First-principles data

Q: What does DFT-PBEsol give for Fr2NaBiH2F4 (I4/mmm)?
A: The formation energy is -1.72 eV/atom.